Computed values

[PBEsol] InGaAl2O6 [R3], -1.2% uniaxial strain along [0001]: total energy per atom referenced to zero strain = 1.326 meV/atom, stress along the uniaxial loading direction (positive for tension) = -3.345 GPa